* HfFeZn4 (F-43m), hafnium-site titanium, 1 of 4 replaced: PET-OMat-S (machine-learned potential) substitution energy 0.3 eV
* TiRuTaVO8 (Imm2): DFT (LDA) net magnetic moment 0.0 μB/atom
* RbFeO6I (P312): DFT-PBEsol largest spin moment on one atom 1.638 μB
* Pd6SnSb2 (P-62m), (10-10) face, 6.4 Å thick film: DFT-PBEsol work function 4.6 eV
* Na2PdH4 (I4/mmm), neutral oxygen interstitial defect, 28-atom simulation cell: DFT-r2SCAN calculated widest gap near the Fermi level 2.541 eV, calculated gap between filled and empty levels 2.541 eV
* Pd8Zn2Se (P4/mmm), neutral palladium on the selenium site, relative to the pure elements, supercell of 44 atoms: DFT-HSE06 (remark: doubtful: it includes the strain energy of another functional's geometry) formation energy 3.3 eV
* BaPt4Pd8 (C2/m), neutral argon interstitial defect, 26-atom simulation cell: r2SCAN+SOC density of states within about 0.4 eV of the Fermi level 1.033 states/eV per atom
* 4Hb-tantalum disulfide: v2-sregTM density of states within about 0.4 eV of the Fermi level 0.518 states/eV per atom
* Ba2PdSn3 (Fmmm), neutral barium vacancy (next to 4 Pd and 8 Sn), relative to the pure elements, supercell of 24 atoms: PET-OMat-S (machine-learned potential) formation energy 2.9 eV
* LiBa3Ta2O9 (P-3m1), neutral Ba vacancy (site 1 of 2), 30-atom cell: DFT-r2SCAN density of states within about 0.4 eV of the Fermi level 0.776 states/eV per atom
* ordered Ge0.2Si0.8 (I4_1/amd), (001) face, slab thickness 13.7 Å, H-passivated: MS-B86bl calculated band gap 1.2 eV; vs experiment: Ge0.2Si0.8 (alloy, amorphous): optical gap 1.62 eV (film, hydrogenated (a-Si1-xGex:H), glow discharge)
* Zr4Ru (I4/m), (101) face, 12.1 Å thick film: optB88-vdW density of states within about 0.2 eV of the Fermi level 1.119 states/eV per atom
* β-dichromium nitride (P-31m), (10-10) face, 16.3 Å thick film: DFT-HSE06 calculated band gap 0.0 eV; vs experiment: bulk Cr2N (P-31m): band gap 0 eV (metallic, no gap)
* Nb2Ni (I4/mcm), Mo substituting for Nb, 1 in 16: MACE-MPA-0 (machine-learned potential) substitution energy 0.3 eV
* Ga3AlN3As (Pm): DFT-PBEsol volume 14 Å³/atom
* Y2Ag2SeSTe2 (Cm): B3LYP calculated band gap 2.8 eV
* Zr3Ti2TaN6 (C2/m): DFT-PBEsol volume 11 Å³/atom
* Ag3AuIn8 (Ibam): DFT-HSE06 formation energy -0.1 eV/atom
* KRuO3 (R-3m), ruthenium-site iron, 1 of 8 replaced: r2SCAN-L density of states within about 0.4 eV of the Fermi level 0.334 states/eV per atom, spin polarisation near the Fermi level -8.18 %, net spin moment of the cell 1.964 μB, largest spin moment on one atom 1.353 μB
* Ba2NF (R-3m), (10-10) face, 10.2 Å thick film: r2SCAN+D3(BJ) surface energy 0.9 J/m2
* Mg5Zn3O8 (P2/m), neutral Mg vacancy (site 2 of 3), 32-atom cell, from the pure elements: WC (remark: doubtful: it includes the strain energy of another functional's geometry) formation energy 8.2 eV
* ordered Ag2Al0.5Ga0.5 (Pmc2_1): DFT-HSE06 calculated band gap 0.0 eV
* ScAuAg (P4/nmm): PET-OMat-S (machine-learned potential) formation energy -0.6 eV/atom
* Sc4SbTeSeS (P2/m): PET-MAD-S 1.6 (machine-learned potential) bulk modulus 74 GPa
* Hf2TiRh3 (P4/mmm): PET-MAD-S 1.6 (machine-learned potential) elastic constant C44 42.66 GPa, Poisson's ratio (Hill average) 0.412, longitudinal speed of sound in a polycrystal 4.116 km/s, transverse speed of sound in a polycrystal 1.591 km/s, elastic Debye temperature 211.3 K
* FeGe2 (I4/mcm), Cr substituting for Fe, 1 in 8: DFT-r2SCAN (remark: doubtful) substitution energy 0.1 eV
* ordered Cd0.5Zn0.5O (Pna2_1), (010) face, 10.3 Å thick film: DFT-PBEsol calculated band gap 0.7 eV
* Ca5Ir3O12 (P-62m), calcium-site lithium (6-fold site), 1 of 10 replaced: DFT-r2SCAN substitution energy 4.1 eV
* ordered GaTe0.5Se0.5 (Pnma), nanosheet, layer count 1: rVV10 cleavage energy 0.3 J/m2
* Ti5Pd (Cmmm): SG4 density of states within about 0.2 eV of the Fermi level 1.365 states/eV per atom
* Cd2Hg3Zn2Te7 (Cm): DFT-r2SCAN lattice constant a 7.876 Å, lattice constant b 4.547 Å, lattice constant c 26.25 Å
* Hf2Rh2Au (P4/mbm), (100) face, 3.7 Å thick film: HLE17 calculated band gap 0.0 eV